Calculated properties

At the PET-OMAD-S (machine-learned potential) level, GaIn6P6Sb [No. 160] shows an elastic stiffness coefficient c44 of 25.95 GPa, a Poisson's ratio from the Hill-averaged bulk and shear moduli of 0.296, a Vickers hardness H_V from an empirical formula of 4.267 GPa, an aggregate compressional wave velocity V_P of 4.458 km s⁻¹, a transverse sound velocity v_t of the polycrystalline aggregate of 2.401 km s⁻¹ and a θ_D from the mean sound velocity of 270.1 K.
At the PET-OMat-S (machine-learned potential) level, HfO3Zn [No. 161] shows an elastic stiffness coefficient c44 of 76.16 GPa, a Poisson's ratio from the Hill-averaged bulk and shear moduli of 0.288, an aggregate compressional wave velocity V_P of 5.646 km s⁻¹, a transverse sound velocity v_t of the polycrystalline aggregate of 3.081 km s⁻¹ and a θ_D from the mean sound velocity of 448.5 K.
According to r2SCAN meta-GGA, CdY2Zn2 [No. 127] (on the lattice of Y2Zn2In) has an elastic stiffness coefficient c44 of 49.41 GPa, a Poisson's ratio from the Hill-averaged bulk and shear moduli of 0.258, an aggregate compressional wave velocity V_P of 4.340 km s⁻¹, a transverse sound velocity v_t of the polycrystalline aggregate of 2.477 km s⁻¹ and a θ_D from the mean sound velocity of 289.6 K.
At the SevenNet-l3i5 (machine-learned potential) level, GaKS4Si [No. 82] shows an elastic stiffness coefficient c44 of 10.65 GPa, a Poisson's ratio from the Hill-averaged bulk and shear moduli of 0.278, an aggregate compressional wave velocity V_P of 3.970 km s⁻¹, a transverse sound velocity v_t of the polycrystalline aggregate of 2.203 km s⁻¹ and a θ_D from the mean sound velocity of 246.4 K.
According to PET-OMAD-S (machine-learned potential), GeSeTi [No. 129] has an elastic stiffness coefficient c44 of 67.92 GPa, a Poisson's ratio from the Hill-averaged bulk and shear moduli of 0.243, an aggregate compressional wave velocity V_P of 5.515 km s⁻¹, a transverse sound velocity v_t of the polycrystalline aggregate of 3.212 km s⁻¹ and a θ_D from the mean sound velocity of 416.2 K.
At the PET-OMat-S (machine-learned potential) level, ErKS2 [No. 194] shows an elastic stiffness coefficient c44 of 23.41 GPa, a Poisson's ratio from the Hill-averaged bulk and shear moduli of 0.236, an aggregate compressional wave velocity V_P of 4.284 km s⁻¹, a transverse sound velocity v_t of the polycrystalline aggregate of 2.516 km s⁻¹ and a θ_D from the mean sound velocity of 281.4 K.
According to PET-OMat-S (machine-learned potential), In4Al3P6Sb [R3m] (on the lattice of In4Ga3P6Sb) has an elastic stiffness coefficient c44 of 29.12 GPa, a Poisson's ratio from the Hill-averaged bulk and shear moduli of 0.271, an aggregate compressional wave velocity V_P of 5.121 km s⁻¹, a transverse sound velocity v_t of the polycrystalline aggregate of 2.869 km s⁻¹ and a θ_D from the mean sound velocity of 323.7 K.
At the DFT (PBEsol) level, Ga7PAs4Sb2 [R3m] (on the lattice of In7PAs4Sb2) shows an elastic stiffness coefficient c44 of 25.32 GPa, a Poisson's ratio from the Hill-averaged bulk and shear moduli of 0.031, an aggregate compressional wave velocity V_P of 3.536 km s⁻¹, a transverse sound velocity v_t of the polycrystalline aggregate of 2.460 km s⁻¹ and a θ_D from the mean sound velocity of 257.5 K.
According to PET-MAD-S 1.6 (machine-learned potential), AlBaFTe2 [No. 123] has an elastic stiffness coefficient c44 of 38.16 GPa, a Poisson's ratio from the Hill-averaged bulk and shear moduli of 0.227, an aggregate compressional wave velocity V_P of 4.209 km s⁻¹, a transverse sound velocity v_t of the polycrystalline aggregate of 2.502 km s⁻¹ and a θ_D from the mean sound velocity of 278.3 K.
According to DFT (PBEsol), Cd4HgSe3Te2 [No. 8] (remark: doubtful: it relaxed to a cell whose proportions differ from the given one's by over 8%) has an elastic stiffness coefficient c44 of 12.23 GPa, a Poisson's ratio from the Hill-averaged bulk and shear moduli of 0.363, an aggregate compressional wave velocity V_P of 3.264 km s⁻¹, a transverse sound velocity v_t of the polycrystalline aggregate of 1.514 km s⁻¹ and a θ_D from the mean sound velocity of 162.1 K.
According to PET-OMat-S (machine-learned potential), GdGe2Zn2 [No. 139] has an elastic stiffness coefficient c44 of 0.30 GPa and a Poisson's ratio from the Hill-averaged bulk and shear moduli of 0.415.
According to PET-OMat-S (machine-learned potential), Br6NiSr [No. 148] has an elastic stiffness coefficient c44 of 9.18 GPa, a Poisson's ratio from the Hill-averaged bulk and shear moduli of 0.369, an aggregate compressional wave velocity V_P of 2.608 km s⁻¹, a transverse sound velocity v_t of the polycrystalline aggregate of 1.187 km s⁻¹ and a θ_D from the mean sound velocity of 128.1 K.
According to AM05, wurtzite HgS [P63mc] has an elastic stiffness coefficient c44 of 10.87 GPa, a Poisson's ratio from the Hill-averaged bulk and shear moduli of 0.395, an aggregate compressional wave velocity V_P of 3.197 km s⁻¹, a transverse sound velocity v_t of the polycrystalline aggregate of 1.330 km s⁻¹ and a θ_D from the mean sound velocity of 151.1 K. Measurements on HgS (cinnabar, P3121) find a longitudinal speed of sound of 2.4 km/s and a transverse speed of sound of 1.27 km/s. Measurements on HgS (phase not stated) find a Debye temperature of 152 K (calorimetric, extrapolated to 0 K).
At the MACE-MPA-0 (machine-learned potential) level, CoPt5 [No. 123] shows an elastic stiffness coefficient c44 of 78.09 GPa, a Poisson's ratio from the Hill-averaged bulk and shear moduli of 0.371, an aggregate compressional wave velocity V_P of 4.297 km s⁻¹, a transverse sound velocity v_t of the polycrystalline aggregate of 1.946 km s⁻¹ and a θ_D from the mean sound velocity of 264.7 K.
At the MACE-MPA-0 (machine-learned potential) level, C2N3Ta2W3 [No. 156] shows an elastic stiffness coefficient c44 of 76.04 GPa, a Poisson's ratio from the Hill-averaged bulk and shear moduli of 0.339, an aggregate compressional wave velocity V_P of 5.458 km s⁻¹, a transverse sound velocity v_t of the polycrystalline aggregate of 2.694 km s⁻¹ and a θ_D from the mean sound velocity of 411.3 K.
According to EAM (force field), Fe9PdPt2 [No. 123] has an elastic stiffness coefficient c44 of 85.59 GPa, a Poisson's ratio from the Hill-averaged bulk and shear moduli of 0.398, an aggregate compressional wave velocity V_P of 4.136 km s⁻¹, a transverse sound velocity v_t of the polycrystalline aggregate of 1.706 km s⁻¹ and a θ_D from the mean sound velocity of 249.8 K.